Computed values

Crystal  Functional  Remark  Hirshfeld charge at the Rh center of the product [e]
the gas-phase oxidative addition RhCl3 + GeH4 → RhH(GeH3)Cl3  ωB97X-D3(BJ)  a species has a lower, rearranged form  0.40